{"formula": "Cd₂ZnSeTeS", "sg": "Cc, monoclinic", "xc": "PBEsol+D3(BJ)", "enthalpy of formation [eV/atom]": -0.46}
{"formula": "Ta2NbTiN4", "sg": "Pmm2", "xc": "DFT (PBEsol)", "enthalpy of formation [eV/atom]": -1.40}
{"formula": "ordered Cd₀.₅Zn₀.₅SiP₂", "sg": "I-4, tetragonal", "xc": "r2SCAN meta-GGA", "enthalpy of formation [eV/atom]": -0.33}
{"formula": "Ca₂AsN₃", "sg": "Cmc2₁, orthorhombic", "xc": "r2SCAN meta-GGA", "enthalpy of formation [eV/atom]": -0.79}
{"formula": "ordered KLiSe₀.₂₅S₀.₇₅", "sg": "I4mm, tetragonal", "xc": "DFT (PBEsol)", "enthalpy of formation [eV/atom]": -1.24}
{"formula": "Ga4As3Sb", "sg": "I-42m", "xc": "PBEsol+D3(BJ)", "enthalpy of formation [eV/atom]": -0.21}
{"formula": "MgIrCu₂", "sg": "P4/mmm, tetragonal", "xc": "PET-OMat-S (machine-learned potential)", "enthalpy of formation [eV/atom]": -0.13}
{"formula": "TiNiRu5", "sg": "P4/mmm", "xc": "DFT (PBEsol)", "enthalpy of formation [eV/atom]": 0.25}
{"formula": "ordered CdCu₂S₁.₅Se₁.₅", "sg": "P3m1, trigonal", "xc": "r²SCAN+SOC", "enthalpy of formation [eV/atom]": -0.33}
{"formula": "ordered Sn₁.₅Ge₁.₅Pb", "sg": "R3m, rhombohedral", "xc": "DFT (PBEsol)", "enthalpy of formation [eV/atom]": 0.15}
{"formula": "ordered Mg₀.₇₅Zn₀.₂₅O", "sg": "I-42m, tetragonal", "xc": "SevenNet-0 (machine-learned potential)", "enthalpy of formation [eV/atom]": -2.35}
{"formula": "ordered AlP₀.₇₅Sb₀.₂₅", "sg": "P3m1, trigonal", "xc": "DFT (PBEsol)", "enthalpy of formation [eV/atom]": -0.40}
{"formula": "BiSb₃P₄Se₄", "sg": "P1, triclinic", "xc": "r²SCAN+D3(BJ)", "enthalpy of formation [eV/atom]": -0.02}
{"formula": "AsCrF₆", "sg": "R-3, rhombohedral", "xc": "HSE06 hybrid DFT", "enthalpy of formation [eV/atom]": -2.47}
{"formula": "ordered Rb₀.₅Cs₀.₅ZnAs₀.₅P₀.₅", "sg": "C2/m, monoclinic", "xc": "DFT-LDA", "remark": "doubtful: it includes the strain energy of another functional's geometry", "enthalpy of formation [eV/atom]": -0.42}
{"formula": "ordered InAs₀.₂₅Sb₀.₇₅", "sg": "R3m, rhombohedral", "xc": "DFT (PBEsol)", "enthalpy of formation [eV/atom]": -0.09}
{"formula": "VReSb₄", "sg": "Cm, monoclinic", "xc": "HSE06 hybrid DFT", "enthalpy of formation [eV/atom]": 0.05}
{"formula": "AuGa", "sg": "Pnma, orthorhombic", "xc": "r2SCAN meta-GGA", "enthalpy of formation [eV/atom]": -0.22}
{"formula": "Al₄Pb", "sg": "I4/m, tetragonal", "xc": "DFT (PBEsol)", "enthalpy of formation [eV/atom]": 0.21}
{"formula": "ordered Mg₀.₅Hg₀.₅SnAs₂", "sg": "I-4, tetragonal", "xc": "DFT-LDA", "enthalpy of formation [eV/atom]": -0.14}
{"formula": "B₅N₃P₂", "sg": "Imm2, orthorhombic", "xc": "HSE06 hybrid DFT", "remark": "doubtful: it includes the strain energy of another functional's geometry", "enthalpy of formation [eV/atom]": -0.57}
{"formula": "Ga4In2As5Sb", "sg": "P3m1", "xc": "optB88-vdW", "remark": "doubtful: it includes the strain energy of another functional's geometry", "enthalpy of formation [eV/atom]": -0.20}
{"formula": "TaAu2Cu", "sg": "P4/mmm", "xc": "r2SCAN meta-GGA", "enthalpy of formation [eV/atom]": -0.05}
{"formula": "Hf₄PbSiAs₆", "sg": "I-42m, tetragonal", "xc": "DFT (PBEsol)", "enthalpy of formation [eV/atom]": -0.61}
{"formula": "Sr2Zn3Al4Si", "sg": "P-4m2", "xc": "MACE-MPA-0 (machine-learned potential)", "enthalpy of formation [eV/atom]": -0.25}
{"formula": "ordered PbS₀.₇₅Te₀.₂₅", "sg": "C2/m, monoclinic", "xc": "vdW-DF3-opt2", "enthalpy of formation [eV/atom]": -0.58}
{"formula": "ordered In₀.₂Al₀.₈P", "sg": "Cm, monoclinic", "xc": "r²SCAN+SOC", "enthalpy of formation [eV/atom]": -0.67}
{"formula": "InSbS₄", "sg": "P2/m, monoclinic", "xc": "r²SCAN+rVV10", "remark": "doubtful: it includes the strain energy of another functional's geometry", "enthalpy of formation [eV/atom]": -0.45}
{"formula": "K₂SnSeTe", "sg": "P2₁/m, monoclinic", "xc": "HSE06 hybrid DFT", "enthalpy of formation [eV/atom]": -0.91}
{"formula": "TiSn₂S₃Se₃", "sg": "P3m1, trigonal", "xc": "rVV10", "enthalpy of formation [eV/atom]": -0.65}
{"formula": "PdGeSi", "sg": "I4mm, tetragonal", "xc": "optB88-vdW", "enthalpy of formation [eV/atom]": 0.10}
{"formula": "BeZn₂Se₂Te", "sg": "P3m1, trigonal", "xc": "PET-OMat-S (machine-learned potential)", "enthalpy of formation [eV/atom]": -0.62}